Computed values

[r²SCAN+rVV10] Nb3Te3Se (space group P6_3/m), random-alloy phase: mixing energy = 17.8 meV/atom, interaction parameter = 0.166 eV per shared site, density = 7.03 g/cm³, volume above Vegard's law = 0.4 %